Compound; Symmetry; System; Functional; Result
GaB5N3P3; Amm2; -; PBEsol+D3; computed band gap 0.47 eV
In3GaN4; Cm; +2.4% biaxial strain in the (001) plane; CHGNet 0.3.0 (machine-learned potential); "energy relative to the unstrained cell 6.375 meV/atom; mean in-plane stress, positive in tension 2.881 GPa"